Computed values

TlYGeTe3 (P2_1/m, No. 11); r2SCAN+rVV10; energy of formation: -0.81 eV per atom
NaTl2GdF6 (I4/m, No. 87); r²SCAN; magnetisation: 0.47 T
Na3Au2Sn4 (C2/m); r²SCAN; electrons per atom (filled shells, Au 5d): 9.7; band centre from the Fermi level (filled shells, Au 5d): -4.56 eV; electrons per atom (filled shells, Sn 5s): 1.5; band centre from the Fermi level (filled shells, Sn 5s): -7.44 eV; electrons per atom (filled shells, Sn 5p): 3.0; band centre from the Fermi level (filled shells, Sn 5p): -2.71 eV
K3Ca(PO4)2 (C2/m); r2SCAN shifted to the HSE06 gap; refractive index at 589 nm (at 33° from a): 0.54; refractive index at 589 nm (along b): 1.50; refractive index at 589 nm (at 27° from c): 1.59